Simulation summary

* hexagonal BiInO2 (space group P6_3/mmc, No. 194), (21-30)-oriented surface: r²SCAN+rVV10 surface formation energy 1.0 J/m2
* In4AsSe3 (space group I4/mmm), (112) surface: r²SCAN+rVV10 surface formation energy 0.4 J/m2
* monazite-type CaSeO4 (space group P2_1/c, No. 14), (0 0 1)-oriented surface: r2SCAN surface formation energy 0.4 J/m2
* orthorhombic Sc2Pt (space group Pnma, No. 62), (1 0 1)-oriented surface: r2SCAN surface formation energy 1.5 J/m2
* GdNi3 (space group R-3m), (0001) surface: r2SCAN surface formation energy 1.6 J/m2
* orthorhombic Cu2InS3 (space group Fdd2, No. 43), (1 0 0)-oriented surface: r2SCAN surface formation energy 0.5 J/m2
* HfNbInC (space group P-3m1), (0001) surface: r2SCAN surface formation energy 2.0 J/m2
* orthorhombic Pd5Al3 (space group Pbam, No. 55), (0 1 0)-oriented surface: r2SCAN surface formation energy 1.8 J/m2
* tetragonal Ti5Ir3 (space group P4/mmm, No. 123), (1 0 4)-oriented surface: r2SCAN surface formation energy 2.1 J/m2
* murdochite-type Ni6MnO8 (space group Fm-3m), (311) surface: r²SCAN+U (remark: may be polar) surface formation energy 1.9 J/m2
* orthorhombic BiMnS2Cl (space group Pnma, No. 62), (1 0 0)-oriented surface: r2SCAN surface formation energy 0.3 J/m2
* hexagonal Sc3N2S (space group P6_3/mmc, No. 194), (20-23)-oriented surface: r²SCAN+rVV10 surface formation energy 1.9 J/m2
* tetragonal ordered AlSb0.5As0.5 (space group P-4m2, No. 115), (1 0 0)-oriented surface: r²SCAN+rVV10 surface formation energy 0.8 J/m2
* tetragonal AgAlTe2 (space group I-42d, No. 122), (1 0 1)-oriented surface: r²SCAN+rVV10 surface formation energy 0.5 J/m2
* Y2Te3 (space group Fddd), (103) surface: r2SCAN surface formation energy 0.4 J/m2
* tetragonal BaPd2InSn (space group P4/nmm, No. 129), (1 0 4)-oriented surface: r2SCAN surface formation energy 0.8 J/m2